First-principles data

Formula, System, Method, ¹⁴N HFC principal value Aii (lowest in magnitude) [MHz], ¹⁴N principal hyperfine coupling constant (middle by magnitude) [MHz], Principal ¹⁴N hyperfine coupling constant of largest magnitude [MHz], Core-polarization correction to the ¹⁴N Fermi-contact hyperfine coupling [MHz]
w-aluminum nitride, "Li substitutional on Al paired with a Sc substitutional on Al, charge -1, spin 1/2, about Cs symmetry, nucleus: N with 3 Al at 1.84 to 1.89 Å, 1 Li at 1.98 Å and 1 Sc at 2.78 Å, 3.35 Å from the atom with the most spin", hybrid DFT (HSE06), 1.00, 1.02, 5.16, -1.25